Simulation summary

crystal; space group; system; experiment; method; remark; result
ordered CdS0.5Se0.5; Pm; uniaxial strain ∥ [100]: -1.5%; -; LDA; -; electron band mass 0.07 m_e
CdInAlO4; Imma; (001) biaxial strain, ε_∥ = +4.5%, ε_⊥ = 0; -; LDA; -; hole effective mass (harmonic mean over directions) 2.104 m_e
MoFeB2; Pmc2_1; -; -; MACE-MPA-0 (machine-learned potential); -; formation energy -0.38 eV per atom
NiAl2; Immm; under +2.4% shear between [010] and [001]; -; LAK; -; "near-Fermi-level density of states (DOS, window half-width ≈ 0.2 eV) 0.265 states/eV per atom; average Fermi velocity 7.490 10⁵ m/s"
ordered W0.5Mo0.5Se1.5Te0.5; P3m1; -1.2% (0001) biaxial strain; -; r²SCAN+D3(BJ); doubtful; electron band mass 0.60 m_e
Pb3ZnSnS5; I4mm; -; -; PBEsol; -; atomic volume 24.0 Å^3/atom
zinc-blende TiC; F-43m; -; TiC (Fm-3m): longitudinal speed of sound 10.12 km/s (ceramic, ultrasonic pulse-echo), transverse speed of sound 6.1 km/s (ceramic, 96% dense, pulse-echo ultrasonic), Debye temperature 841 K; GFN1-xTB (tight binding); -; "aggregate compressional wave velocity V_P 7.583 km s⁻¹; polycrystalline transverse sound velocity 3.159 km s⁻¹; θ_D from elastic constants 465.1 K"
sulfur (S); P3_221; -; "S (Fddd): Young's modulus 19.4 GPa; S (orthorhombic, Fddd): shear modulus 5.3 GPa (single crystal, 298 K, isotropic average)"; PET-OMat-S (machine-learned potential); doubtful: the cell is unstable against strain in DFT; "shear modulus (VRH average) 3.56 GPa; aggregate Young's modulus Y (VRH) 8.82 GPa; C11 2.75 GPa; C12 0.06 GPa; C13 0.19 GPa; C33 82.91 GPa"
FeNiCdPb; P4mm; -; -; PBEsol; -; "near-Fermi-level density of states (DOS, window half-width ≈ 0.2 eV) 0.895 states/eV per atom; average Fermi velocity 2.731 10⁵ m/s; near-E_F spin polarization -59.69 %; largest single-site spin moment (m_max) 2.578 Bohr magnetons"
ordered Zr0.25Ti0.75O2; Pm; -; -; PBE; -; "lattice constant a 6.096 angstrom; b 3.836 angstrom; length of lattice vector c 9.248 angstrom; mass density 2.786 g/cm³; mean nearest-neighbor separation 1.872 angstrom; angle between the a and c axes of the conventional cell 90.78 °"
In2Al2N3Sb; P3m1; at 1 GPa; -; rev-vdW-DF2; -; atomic volume 16.5 Å^3/atom
LaScAl2O6; P-3m1; -; -; PBE; without LO-TO splitting; top zone-centre optical mode 821 cm⁻¹